Computed values

DFT-r2SCAN run on Pd2Cu5Au (I4/mmm) finished: G-modulus = 53.7 GPa, Young's modulus = 146 GPa, transverse contraction ratio = 0.35, D_calc = 11.4 g/cc, bulk modulus = 167 GPa, Ranganathan–Ostoja-Starzewski anisotropy index = 1.6
DFT-r2SCAN run on CeRuSi3 (I4mm) finished: bulk modulus = 114 GPa